When CdTe (zincblende, F-43m) is measured, the band gap is 1.56 eV (300 K). Within r2SCAN+rVV10, cinnabar-type cadmium(II) telluride is found to have a theoretical widest band gap in the vicinity of the Fermi level of 0.688 eV and a theoretical energy gap between occupied and unoccupied states of 0.688 eV.
Within PET-OMat-S (machine-learned potential), the (100) surface of Sc2In2AlN5 (space group C2/m) (4.6 Å film) is found to have a surface formation energy of 2.1 J m⁻².
The (100) surface of CaCdF4 (space group Pmmn) (7.8 Å film) was studied in PBE0@PBE, where its ionization potential equals 9.2 eV.
Within PBE, the Ru_Ir defect in Bi2AgIrLu2 (space group #160) (1 in 4) is found to have an energy of substitution of 0.9 eV.